Calculated properties

* a-GaZnO (Ga:Zn = 1:5), Zn atom (neighbours O at 1.91, 1.93, 2.01 and 2.01 Å; nearest metal Zn at 2.77 Å; 2.27 Å from the defect) at interstitial H (charge +1; as a hydroxyl; nearest metals Zn at 2.3 Å, Zn at 2.5 Å, Zn at 2.5 Å, Zn at 2.6 Å and Zn at 2.7 Å): LAK on r²SCAN geometries (remark: such values missed their lab check; a learned potential made the glass) C_Q(⁶⁷Zn) 14.9 MHz, electric-field-gradient (EFG) asymmetry η 0.73
* amorphous InGaZnO4 (cooled at 3 K/ps), Zn atom (bonded to 4 O; to 5 O without the defect; 3.81 Å from the defect) at an O vacancy with one H 2.1 Å away (charge -1; as H on metal; the missing O was bonded to 2 In, 1 Ga and 1 Zn; the metals nearest to the vacant site are In at 1.3 Å, In at 2.1 Å, Ga at 2.3 Å, Zn at 2.7 Å and Ga at 3.4 Å): HSE06 on r²SCAN geometries (remark: such values missed their lab check; a learned potential made the glass; metals trap two of the electrons, and in HSE06 such forms are almost never as stable as charge +1) C_Q(⁶⁷Zn) -24.4 MHz
* a-InZnO (In:Zn = 1:3), Zn atom (bonded to 3 O and 1 H; to 4 O without the defect; 1.93 Å from the defect) at an O vacancy holding two H (charge 0; as two H on metals; the missing O was bonded to 1 In and 3 Zn; nearest metals In at 2.0 Å, Zn at 2.1 Å, Zn at 2.1 Å, Zn at 2.3 Å and In at 3.3 Å): LAK on r²SCAN geometries (remark: such values missed their lab check; a learned potential made the glass) C_Q(⁶⁷Zn) 29.4 MHz
* amorphous mixed oxide of indium, gallium and zinc in the atomic proportions 1:1:4, Zn atom (bonded to 4 O; 3.93 Å from the defect) at interstitial H (charge +1; as a hydroxyl; nearest metals Zn at 2.4 Å, Zn at 2.5 Å, Zn at 2.5 Å, Zn at 2.7 Å and In at 3.2 Å): HSE06 on r²SCAN geometries (remark: such values missed their lab check; a learned potential made the glass) C_Q(⁶⁷Zn) 25.5 MHz
* a-InZnO (In:Zn = 5:1), Zn atom (bonded to 5 O; to 4 O without the defect; 3.35 Å from the defect) at an O vacancy holding two H (charge 0; as two H on metals; the missing O was bonded to 3 In; nearest metals In at 1.8 Å, In at 2.2 Å, In at 2.3 Å, In at 3.1 Å and In at 3.3 Å): r2SCAN meta-GGA (remark: such values missed their lab check; a learned potential made the glass; includes a lasting rearrangement of the glass) C_Q(⁶⁷Zn) 18.1 MHz, electric-field-gradient (EFG) asymmetry η 0.70
* a-GaZnO (Ga:Zn = 1:1), Zn atom (bonded to 4 O; 2.93 Å from the defect) at an O vacancy holding one H (charge -1; as H on metal; the missing O was bonded to 2 Ga and 1 Zn; nearest metals Ga at 1.2 Å, Ga at 1.7 Å, Zn at 2.7 Å, Ga at 3.5 Å and Zn at 3.6 Å): HSE06 on r²SCAN geometries (remark: such values missed their lab check; a learned potential made the glass; metals trap two of the electrons) C_Q(⁶⁷Zn) 18.6 MHz
* amorphous mixed oxide of indium, gallium and zinc in the atomic proportions 2:1:3, Zn atom (bonded to 4 O; 3.13 Å from the defect) at an O vacancy holding two H (charge 0; as two H on metals; the missing O was bonded to 3 In and 1 Zn; nearest metals In at 2.0 Å, In at 2.1 Å, Zn at 2.5 Å, In at 2.6 Å and Zn at 3.2 Å): r2SCAN meta-GGA (remark: such values missed their lab check; a learned potential made the glass) C_Q(⁶⁷Zn) -13.6 MHz, electric-field-gradient (EFG) asymmetry η 0.12
* a-InZnO (In:Zn = 1:2), Zn atom (with a share of the trapped electrons; neighbours O at 1.92 and 1.94 Å; nearest metal In at 2.69 Å; 1.75 Å from the defect) at an O vacancy (charge 0; the missing O was bonded to 1 In and 3 Zn; nearest metals Zn at 1.7 Å, In at 2.4 Å, Zn at 2.4 Å, Zn at 2.7 Å and Zn at 3.0 Å): r2SCAN meta-GGA (remark: such values missed their lab check; a learned potential made the glass) C_Q(⁶⁷Zn) 43.8 MHz, electric-field-gradient (EFG) asymmetry η 0.10